A substitutional S impurity at the As site (SAs) (site 5 of 6) in triclinic Ga5BAs6 (P1, no. 1) (1/24 substitution) was studied in r2SCAN+SOC (remark: doubtful: it includes the strain energy of another functional's geometry), where its substitution energy equals 0.03 eV. Au substituting for Pd in Rh2PdAl3 (P4/mmm) (1 in 4) was studied in PBEsol, where its substitution energy equals 1.09 eV. A substitutional S impurity at the Se site (SSe) (site 3 of 3) in monoclinic Sc6BSe5 (C2/m, no. 12) (1/15 substitution) was studied in PBEsol, where its substitution energy equals -0.48 eV. Within PBEsol, a substitutional Mn impurity at the Ru site (MnRu) in tetragonal YRu2Ga2B (P4/mmm, no. 123) (1/8 substitution) is found to have a substitution energy of 0.57 eV. Ti substituting for W (site 2 of 2) in WMoS3Se (P-6m2) (1 in 6) was studied in rVV10, where its substitution energy equals -0.74 eV. Within MACE-MPA-0 (machine-learned potential), a substitutional Cu impurity at the Pd site (CuPd) in rhombohedral SrPdBi2O6 (R3, no. 146) (1/4 substitution) is found to have a substitution energy of 0.05 eV. A substitutional Se impurity at the S site (SeS) in tetragonal Zr2PdS4 (I4_1/amd, no. 141) (1/16 substitution) was studied in HSE06 (remark: doubtful: it includes the strain energy of another functional's geometry), where its substitution energy equals 0.37 eV. Within r2SCAN, H substituting for O (2-fold site) in In2Ti2O7 (C2/m) (1 in 21) is found to have a substitution energy of 5.38 eV.